Calculated properties

Task: estimate the r²SCAN+rVV10+SOC result for Sb substituting for Ta (site 1 of 2) in TaIr (Pmma) (1 in 12) (remark: doubtful: it includes the strain energy of another functional's geometry).
Answer: substitution energy 1.89 eV

Q: What does DFT-HSE06 give for AgHg2AlTe4 (I-42m)?
A: The calculated widest gap near the Fermi level is 0.931 eV and the calculated gap between filled and empty levels is 0.931 eV.

Q: What does PET-OMat-S+D3(BJ) (machine-learned potential) give for Cs2AgAuCl2Br4 (I4/mmm)?
A: The shear modulus (Hill average) is 5.61 GPa, the Young's modulus (Hill average) is 15.10 GPa, the elastic constant C11 is 26.03 GPa, the elastic constant C12 is 21.90 GPa, the elastic constant C13 is 7.00 GPa and the elastic constant C33 is 25.61 GPa.

Q: What does DFT (LDA) give for an Ag-for-Pt substitution in SrMg2PtSi (I4mm) (1 of 5 replaced) (remark: doubtful: it includes the strain energy of another functional's geometry)?
A: The substitution energy is 1.40 eV.